formula, symmetry, system, method, remark, result
monoclinic WVSi₄, "C2/m, No. 12", "(110) surface, 8.8 Å slab", r2SCAN, -, D(E) averaged from about 0.2 eV below to about 0.2 eV above E_F 0.529 states/eV per atom
tetragonal Na₃NO₃, "I4cm, No. 108", -, PBE0@PBE, -, computed energy of the lowest unoccupied state relative to the highest occupied state 3.607 eV
cubic MgCa₃F₈, "Pm3̄m, No. 221", -, MACE-MPA-0 (machine-learned potential), -, mean atomic volume 13.2 A^3/atom
β1-Ni₃Si, -, "neutral interstitial B (Bᵢ), supercell size: 32 atoms, chemical potential limit: Si-rich", PBE, -, E_form 1.04 eV
In2Ga3AlAs3P3, Cm, -, rSCAN, -, average electron effective mass 0.11 m_e
hexagonal Sc₃YB₈, "P6/mmm, No. 191", -, MACE-MPA-0 (machine-learned potential), -, shear modulus (VRH average) 165.8 GPa; polycrystalline Young's modulus (Hill) 393.6 GPa; elastic modulus C11 461.0 GPa; elastic modulus C12 66.42 GPa; elastic modulus C13 113.2 GPa; elastic modulus C33 378.2 GPa
triclinic Zr₃Se₂S₄, "P1̄, No. 2", "freestanding sheet, 2L", PET-MAD-S 1.6+D3(BJ) (machine-learned potential), -, energy of cleavage 0.35 J m-2
tetragonal Al₄CuRu, "I422, No. 97", -, PET-OMAD-S (machine-learned potential), -, bulk elastic modulus 98 GPa
L21 AlRu₂Nb, -, "(110) surface, 8.7 Å slab", PBEsol, -, E_vac − E_F 4.56 eV
tetragonal Fe₂BaPAs, "I4mm, No. 107", "(100) surface, 5.8 Å slab", PBEsol, doubtful, nearest-neighbor distance averaged over all atoms 2.393 angstrom; film thickness (nucleus to nucleus) 4.302 angstrom; shortest interatomic distance d_min 2.087 angstrom
Cu3In2GaSe6, P-4m2, "neutral In-on-Cu antisite (site 2 of 2), 24-atom cell", PBEsol, -, average outward breathing displacement of the defect's nearest neighbours 0.325 angstrom; maximum atomic displacement in the host lattice 0.342 angstrom
monoclinic NaSb, "P2₁/c, No. 14", "neutral interstitial O (Oᵢ), supercell size: 32 atoms, chemical potential limit: Sb-rich", r2SCAN, -, E_form -2.19 eV
tetragonal ordered W₀.₅Mo₀.₅O₃, "P4mm, No. 99", "Nb on the W site (Nb_W), on 1 of 4 sublattice sites", rev-vdW-DF2, -, computed widest band gap in the vicinity of the Fermi level 0.420 eV; computed energy of the lowest unoccupied state relative to the highest occupied state 0.000 eV
orthorhombic VTiSi₄, "F222, No. 22", -, MACE-MPA-0 (machine-learned potential), -, bulk elastic modulus 155 GPa
tetragonal CdO, "P4₂/mnm, No. 136", "(001) surface, 3.6 Å slab", PBEsol, -, electron affinity (EA) 4.76 eV
SrScSi4, I-4m2, "(100) surface, 4.2 Å film", PET-OMat-S (machine-learned potential), -, surface formation energy 0.64 J m-2
FeB-type YPt, Pnma, "(100) surface, 10.4 Å film", PBEsol, -, D(E) averaged from about 0.2 eV below to about 0.2 eV above E_F 0.660 states/eV per atom
In3Ga2AsSb4, R3m, "(11-20) surface, 6.8 Å film", PBE, -, valence band maximum below the vacuum level 4.67 eV
triclinic ordered Ta₀.₅Nb₀.₅WS₄, "P1, No. 1", "Mo on the W site (Mo_W) (site 2 of 2), on 1 of 4 sublattice sites", PBE+D3(BJ), doubtful, D(E) averaged from about 0.4 eV below to about 0.4 eV above E_F 0.419 states/eV per atom
tetragonal GaHf₂, "I4/mcm, No. 140", "(101) surface, 6.2 Å slab", PBEsol, doubtful: it includes the strain energy of another functional's geometry, surface formation energy 2.00 J m-2
monoclinic CaMgCl₄, "P2/m, No. 10", "freestanding sheet, 2L", PBE+D3, -, valence band maximum below the vacuum level 8.26 eV
rhombohedral ordered Sc₀.₇₅Al₀.₂₅N, "R3̄m, No. 166", "(112̄0) surface, 6.2 Å slab", PBEsol, -, electron affinity (EA) 2.67 eV
tetragonal CuMgAs, "P4/nmm, No. 129", "Ni on the Cu site (Ni_Cu), on 1 of 8 sublattice sites", PBE, -, unit cell dimension a 4.006 angstrom; c lattice constant 6.270 angstrom; mean dopant–neighbour distance over the 12 closest atoms 2.720 angstrom; ΔV_atom/V_atom -0.986 %
trigonal ordered SnS₁.₅Te₀.₅, "P3m1, No. 156", -, PBE+D3(BJ), -, D(E) averaged from about 0.4 eV below to about 0.4 eV above E_F 0.253 states/eV per atom